crystal & symmetry & method & remark & formation energy from the elements [eV/atom] \\
\hline
Ge₃MoNb₂Si₃ & C2 & rev-vdW-DF2 & doubtful: it includes the strain energy of another functional's geometry & -0.36 \\